First-principles data

At the DFT-LDA level, the indium aluminum nitride InAl₂N₃ (space group P3m1, #156) (at a pressure of 4.5 GPa) shows a cell volume per atom of 11.5 Å³/atom.